Calculated properties

When Ta9MoNb2C6 [No. 156] (middle pair) is calculated with r2SCAN (remark: doubtful: the reference from which the result counts may be unsound), the E(pair) − E(isolated defects) is -0.095 eV.
We ran WC on B2 NiAl [Pm-3m] and found that its density of states within about 0.4 eV of the Fermi energy is 0.427 states/eV per atom.
We ran WC on the Nb_W defect in Co2WSi3 [No. 115] (1 in 4) (remark: doubtful: it includes the strain energy of another functional's geometry) and found that its substitutional energy is -0.63 eV.
When a (10-10)-oriented surface of VMoSi [No. 189] (11.5 Å film) is calculated with PET-OMat-S (machine-learned potential), the surface energy σ is 2.40 J m-2.
When the Pb_P defect (site 6 of 8) in BaP10 [No. 36] (1 in 60) is calculated with PET-OMat-S (machine-learned potential), the substitutional energy is 1.24 eV.
When the V_Ag⁰ defect in CaLa2Ag6 [No. 191] (27-atom cell, from the pure elements) is calculated with HSE06 (remark: doubtful: it includes the strain energy of another functional's geometry), the formation enthalpy is 0.77 eV.
When the Fe_Zn defect (site 2 of 4) in CdZn2O3 [No. 6] (1 in 8) is calculated with r2SCAN, the cell length a is 5.795 Å, the unit-cell parameter b is 3.326 Å, the c is 8.221 Å, the ⟨dNN⟩ (dopant site, 4-fold coordination) is 1.939 Å and the volumetric strain based on volume per atom is 0.561 %.
We ran HSE06 on the C_i⁰ defect in AlSnS2 [No. 166] (28-atom cell) and found that its density of states within about 0.4 eV of the Fermi energy is 0.116 states/eV per atom.
When the (10-10) surface of Pd6SiSb2 [P-62m] (18.1 Å film) is calculated with r2SCAN, the work function Φ is 4.70 eV.
We ran r2SCAN on the V_Zn⁰ defect in HfIr2Zn [No. 225] (32-atom cell) and found that its average outward relaxation of the first-neighbor shell around the defect is -0.011 Å and its largest atomic shift in the host crystal is 0.024 Å.
We ran HSE06 on CaNiGa4 [Pmma] (remark: doubtful: it includes the strain energy of another functional's geometry) and found that its E_form is -0.42 eV/atom.
We ran PBEsol on KCN5O2 [No. 9] and found that its cell volume per atom is 14.0 Å^3/atom.
We ran PBEsol on the Cd_Mn defect in Sr3MnN3 [No. 63] (1 in 4) and found that its calculated max. energy gap near EF is 0.351 eV and its calculated energy gap between occupied and unoccupied states is 0.000 eV.
We ran r2SCAN on a (001)-oriented surface of Y2Ge3 [No. 71] (4.2 Å film) and found that its average distance from each atom to its closest neighbor is 2.810 Å, its film thickness (nucleus to nucleus) is 3.237 Å and its separation of the closest pair of atoms is 2.716 Å.
When a (100)-oriented surface of Pt4Ni3Sn [No. 139] (5.8 Å film) is calculated with HSE06 (remark: doubtful: the cells may be in different spin or electronic states, so their differences needn't come from the stated change), the magnetic moment is 0.47 μB per atom.
When a (010)-oriented surface of InGa3N2Sb2 [No. 8] (9.5 Å film) is calculated with r2SCAN+SOC, the calculated lowest direct bandgap is 0.660 eV.
We ran OFR2 on a (001)-oriented surface of NbRh [No. 10] (18.0 Å film) and found that its density of states within about 0.2 eV of the Fermi energy is 1.007 states/eV per atom.
When Mn3Fe3Ni4 [No. 123] is calculated with PBEsol (remark: doubtful), the cell volume per atom is 10.5 Å^3/atom.
We ran HSE06 on the Ti_Hf⁰ defect (site 3 of 5) in Hf5Ti3C8 [No. 1] (48-atom cell, from the pure elements) (remark: doubtful: it includes the strain energy of another functional's geometry) and found that its formation enthalpy is 0.31 eV.
When a (001)-oriented surface of PbSnSe2 [No. 129] (12.1 Å film) is calculated with PBEsol, the calculated band-gap energy is 0.45 eV.
When the V_Sn⁰ defect in Zr3Nb2Sn3 [No. 193] (32-atom cell, from the pure elements) is calculated with HSE06 (remark: doubtful: it includes the strain energy of another functional's geometry), the formation enthalpy is 4.02 eV.
When MnFeCoNi [No. 156] is calculated with PBEsol, the density of states within about 0.2 eV of the Fermi energy is 1.253 states/eV per atom, the average Fermi velocity is 2.538 10⁵ m/s, the spin polarization near the Fermi level is -21.55 %, the G_Hill is 133.3 GPa, the Young's modulus E in the Hill approximation is 342.3 GPa and the C11 is 462.8 GPa. When MnFeCoNi (Fm-3m) is measured, the shear modulus is 77 GPa (polycrystal).
When the Na_Sr defect in LiSr3IrO6 [No. 167] (1 in 12) is calculated with r2SCAN, the M_tot per cell is 9 Bohr magnetons and the maximum spin magnetic moment on a single atom is 1.091 Bohr magnetons.
We ran PBEsol on the (110) surface of SrCaAg [C2/m] (12.1 Å film) and found that its surface energy σ is 0.64 J m-2.